DFT results

We ran r²SCAN on Y12Co6Te (Im-3) and found that its shear modulus μ is 27 GPa and its E is 68 GPa.
When TlHo3Te2 (Immm) is calculated with r²SCAN+rVV10, the shear modulus μ is 35 GPa and the E is 90 GPa.